DFT results

Ba2MgS2I2 in I4/mmm, (100) surface, 9.9 Å film by vdW-DF3-opt1 (remark: doubtful: it includes the strain energy of another functional's geometry) => γ_surf 0.52 J/m2